DFT results

At the rev-vdW-DF2//r2SCAN+rVV10 level, the removal of one surface atom as ZrO2(g) on initially bare ZrN(100), after replacing 9.5 N per nm² by O (0.84 nm² cell) (remark: not checked against measurements; an upper bound) shows a minimum removal energy over the sites sampled, any ligands coming from the surface of 8.78 eV.
At the HSE06//r2SCAN+rVV10 level, the removal of one surface atom as CH2(g) on C(100)-(2×1):H diamond, one H per dimer atom, loaded with 4.0 adsorbed HF per nm² (1.01 nm² slab cell) (remark: not checked against measurements; a rebuilt layer, which a real surface needn't reach; an upper bound) shows a minimum removal energy over the sites sampled, any ligands coming from the surface of 6.23 eV.
According to RPBE//r2SCAN+rVV10, the removal of one surface atom as Mo(g) on molybdenum (211) surface, bare before adsorption, with 2.1 × 10¹⁴ N atoms/cm² adsorbed (0.97 nm² slab cell) (remark: not checked against measurements; an upper bound; its electronic state is in doubt; r2SCAN+rVV10's magnetism here may be an artefact) has a minimum removal energy over the sites sampled, any ligands coming from the surface of 6.36 eV.
According to rev-vdW-DF2//r2SCAN+rVV10, the removal of one surface atom as CuF2(g) on copper (100) surface, bare before adsorption, with 11.8 × 10¹⁴ F atoms/cm² adsorbed (1.01 nm² slab cell) (remark: not checked against measurements; a rebuilt layer, which a real surface needn't reach; an upper bound) has a minimum removal energy over the sites sampled, any ligands coming from the surface of 2.42 eV.
At the rev-vdW-DF2//r2SCAN+rVV10 level, the removal of one surface atom as WOF4(g) on O-precovered W(110) (θ_O = 0.5 ML, 2×1, threefold hollows) after F adsorption to a coverage of 14.2 nm⁻² (1.13 nm² slab cell) (remark: not checked against measurements; a rebuilt layer, which a real surface needn't reach; an upper bound) shows a minimum removal energy over the sites sampled, any ligands coming from the surface of 1.39 eV.
At the rev-vdW-DF2//r2SCAN+rVV10 level, the removal of one surface atom as SiCl(g) on OH-terminated Si(111) face (OH:Si = 1:1 in the top layer) after 2.6 OH per nm² are replaced by Cl (1.15 nm² slab cell) (remark: not checked against measurements; an upper bound) shows a minimum removal energy over the sites sampled, any ligands coming from the surface of 5.67 eV.
According to HSE06//r2SCAN+rVV10, the removal of one surface atom as CuCl(g) on pristine Cu₂O(111) after adsorption of 0.8 HCl/nm² (1.24 nm² slab cell) (remark: not checked against measurements; a rebuilt layer, which a real surface needn't reach; an upper bound) has a minimum removal energy over the sites sampled, any ligands coming from the surface of 2.80 eV.
At the rev-vdW-DF2//r2SCAN+rVV10 level, the removal of one surface atom as Pd(g) on initially bare Pd(100), after adsorbing 13.2 Cl per nm² (1.21 nm² cell) (remark: not checked against measurements; a rebuilt layer, which a real surface needn't reach; an upper bound; its electronic state is in doubt; r2SCAN+rVV10's magnetism here may be an artefact) shows a minimum removal energy over the sites sampled, any ligands coming from the surface of 4.11 eV.